[PBE0] Al2AsSb in P3m1: calculated band gap = 1.57 eV
[PET-OMat-S (machine-learned potential)] B₂Cu₂S₃Se in No. 5, biaxial ε_∥ = -1%, (001) plane: cell volume per atom = 14.7 Å3/atom
[SevenNet-0 (machine-learned potential)] CaO₂Zn in No. 141: cell volume per atom = 12.2 Å3/atom
[hybrid DFT (HSE06)] Ti2Si3C5 in I-4m2: cell volume per atom = 11.3 Å3/atom
[hybrid DFT (HSE06)] Au₂Nb₅Ta₃ in No. 38, at 4 GPa: calculated band gap = 0.00 eV
[DFT (LDA)] Li2MgZnN2 in R3m: calculated direct band gap = 1.482 eV
[r2SCAN+rVV10] CoCrNb in No. 74, at 6 GPa: cell volume per atom = 12.6 Å3/atom
[PET-MAD-S 1.6 (machine-learned potential)] Zr3MoIn2C2 in P3m1: elastic stiffness c44 = 78.11 GPa, Poisson's ratio ν_H in the Hill approximation = 0.235, longitudinal sound velocity v_l (polycrystalline) = 5.462 km/s, polycrystalline transverse sound velocity = 3.215 km/s, Debye temperature from elastic constants = 409.7 K
[DFT-PBEsol] CdIn₂Li₂Se₆Zn in No. 1: bulk modulus B_0 = 39 GPa
[PBEsol0+SOC] Hg₂S₄SnZn in No. 121 (remark: without LO-TO splitting): highest-frequency Γ mode without LO–TO splitting = 309 1/cm
[DFT (r2SCAN)] GaIn₂O₆Sc in No. 187 (remark: without LO-TO splitting): highest-frequency Γ mode without LO–TO splitting = 669 1/cm
[PBEsol+D3(BJ)-ATM] MgHfIrGa in F-43m: cell volume per atom = 15.6 Å3/atom
[RPA@PBEsol] AlCr₂Mo in No. 225 (remark: doubtful: it includes the strain energy of another functional's geometry): E_form = -0.05 eV atom⁻¹
[rev-vdW-DF2] AgBrCl in P21/m, +1% uniaxial strain along [010]: density of states within about 0.2 eV of the Fermi energy = 0.717 states/eV per atom
[SG4] F₁₀HgIn₂Zn in No. 2 (remark: doubtful: it includes the strain energy of another functional's geometry): E_form = -2.09 eV atom⁻¹
[HSEsol] Ca8SnGeP2 in I4/mmm, at 3 GPa: cell volume per atom = 27.3 Å3/atom
[hybrid DFT (HSE06)] Sr2FeTaO6 in Fm-3m (remark: not the ground state): min. optical phonon freq. at Γ (imag. as negative) = -118.9 1/cm
[HSE12s] CsCl-type CoSi, +0.5% [001] uniaxial strain: density of states within about 0.2 eV of the Fermi energy = 0.118 states/eV per atom, spin polarization P close to the Fermi level = 36.62 %, maximum site-projected spin moment = 1.195 Bohr magnetons, energy relative to the unstrained structure = 0.090 meV per atom, stress along the uniaxial loading direction (positive for tension) = 0.696 GPa
[DFT-PBEsol] tetragonal rutile O₂Sn: bulk modulus B_0 = 190 GPa [observed: bulk modulus = 203 GPa (polycrystal, 293 K, adiabatic)]
[DFT (r2SCAN)] CF₂N₂Sr₂ in No. 164: cell volume per atom = 16.8 Å3/atom
[MS-B86bl] Ba₂Zn in No. 38: density of states within about 0.2 eV of the Fermi energy = 0.981 states/eV per atom, avg. Fermi velocity v_F = 2.919 10⁵ m/s
[DFT (r2SCAN)] AlO₄V in No. 227: static relative permittivity = 9.9
[HISS] AsO₆PSn in No. 149: elastic stiffness c13 = 71.48 GPa, elastic stiffness c33 = 201.6 GPa, elastic stiffness c44 = 41.17 GPa, Poisson's ratio ν_H in the Hill approximation = 0.301, longitudinal sound velocity v_l (polycrystalline) = 6.971 km/s, polycrystalline transverse sound velocity = 3.718 km/s
[MS2] BInN₂ in No. 115, -1.5% [001] uniaxial strain: cell volume per atom = 9.9 Å3/atom
[PET-MAD-S 1.6 (machine-learned potential)] Cd₃Se₃TeZn in No. 6 (remark: without LO-TO splitting): highest-frequency Γ mode without LO–TO splitting = 206 1/cm
[DFT (r2SCAN)] Al₂BN₂P in No. 44: direction-averaged hole mass m_h (harmonic mean) = 0.450 m_e
[MACE-MPA-0 (machine-learned potential)] AlIrTiW in No. 216, lattice fixed to that of NbIrTiAl: min. optical phonon freq. at Γ (imag. as negative) = 49.53 1/cm
[MACE-MPA-0 (machine-learned potential)] MgPd₁₀Zn in No. 12: bulk modulus B_0 = 136 GPa
[SevenNet-l3i5 (machine-learned potential)] AuSiY in No. 187: bulk modulus B_0 = 87 GPa
[hybrid DFT (HSE06)] Mo₄Ti in No. 166: calculated band gap = 0.00 eV
[hybrid DFT (HSE06)] NiSiZr₂ in No. 11: min. optical phonon freq. at Γ (imag. as negative) = 111.2 1/cm
[r2SCAN+rVV10] Ag₅Pt in No. 65: calculated band gap = 0.00 eV